[optB86b-vdW] 2D heterojunction of monolayer PtSe₂ and polar α-In₂Se₃-structured monolayer Al₂Se₃, commensurate 1×1/1×1 heterobilayer, strain applied to the polar layer, whose dipole points at PtSe₂ on its 4-fold coordinated face (remark: not checked against measurements): energy of the PtSe₂ conduction band bottom minus the vacuum energy under the polar layer = -6.054 eV